Calculated properties

According to DFT-PBEsol, the neutral point defect Vac_{B} (site 3 of 5) in AlB5P4As2 in P3m1 (36 atoms per supercell) has a density of states within about 0.4 eV of the Fermi level of 0.184 states/eV per atom.
According to r2SCAN+SOC, a (001)-oriented Ti3Pd4 surface in I4/mmm (10.2 Å thick layer) has a work function of 3.44 eV.
At the DFT-PBEsol level, the point defect Ni_{Pd} in Pd4Ag3Cu in C2/m (substituted fraction x = 1/16) shows a density of states within about 0.4 eV of the Fermi level of 0.740 states/eV per atom.
According to HISS, a (100)-oriented Pb4CdTe5 surface in C2/m (15.4 Å thick layer) (remark: doubtful: it includes the strain energy of another functional's geometry) has a surface energy of 0.34 J/m².
According to DFT-HSE06, the (100) surface of KCuO2 in Cmcm (4.5 Å film) has an electron affinity of 1.46 eV.
According to MACE-MPA-0 (machine-learned potential), a (101)-oriented Ti3TaMn2 surface in P4/mmm (11.3 Å thick layer) has a surface energy of 2.18 J/m².
According to DFT-PBEsol, a (10-10)-oriented hexagonal FeNiGe surface (10.4 Å thick layer) (remark: not the ground state) has a surface energy of 1.76 J/m².
According to r2SCAN+SOC, a (100)-oriented Y4NbN5 surface in I4 (11.2 Å thick layer) (remark: doubtful: it includes the strain energy of another functional's geometry) has a surface energy of 1.66 J/m².
At the mBEEF level, Ta4PdIr11 in Amm2 (near configuration) (remark: doubtful: it includes the strain energy of another functional's geometry) shows an interaction energy of the pair (negative for attraction) of -0.032 eV.
At the DFT-HSE06 level, Mg4La4Zn3CdIn4 in P-43m (remark: doubtful: the cells may be in different spin or electronic states, so their differences needn't come from the stated change) shows a volume of 25.2 Å³ per atom.
At the DFT-HSE06 level, the point defect Co_{Ir} in Ir2S3 in Pbcn (substituted fraction x = 1/16) shows a substitution energy of 0.32 eV.
At the DFT-HSE06 level, the (101) surface of La3Ta2N6 in I4/mmm (7.9 Å film) shows a calculated band gap of 0.16 eV.
At the DFT-HSE06 level, AuPO4 in I-4 shows a calculated band gap of 3.32 eV.
According to DFT-PBEsol, Co2NiCu5 in Pmm2 has a density of states within about 0.4 eV of the Fermi level of 0.786 states/eV per atom, a spin polarisation near the Fermi level of -40.42 % and a largest spin moment on one atom of 1.617 μB.
At the DFT-PBEsol level, a (001)-oriented LaCoGe2 surface in Cmcm (10.5 Å thick layer) shows a net magnetic moment of 0.10 μB per atom.
According to DFT-HSE06, a (010)-oriented IrSi surface in P21/c (15.9 Å thick layer) has a calculated band gap of 0.00 eV.